Simulation summary

We ran PET-MAD-S 1.6 (machine-learned potential) on trigonal WMoGeSi (P3m1) and found that its modulus of rigidity (Hill average) is 139.1 GPa, its modulus of elasticity (Hill average) is 339.5 GPa, its C11 is 303.7 GPa, its C12 is 107.7 GPa, its C13 is 150.1 GPa and its C33 is 443.9 GPa. When trigonal Nb4Ru2CN (P-3m1) is calculated with PET-MAD-S 1.6 (machine-learned potential), the bulk modulus K is 231 GPa.